Y-Rh-Zn compound YRh2Zn2 (space group #127), (100) facet, d_slab = 7.2 Å / HSE06 / density of states N(E) averaged over approximately EF ± 0.2 eV: 0.372 states/eV per atom